## Ba4AgTlI2 (space group P2/m)
r2SCAN+rVV10 results
first-neighbor distance r(Ba–Ag): 3.39 Å
first-neighbor distance r(Ba–Tl): 3.40 Å
first-neighbor distance r(Ba–I): 3.63 Å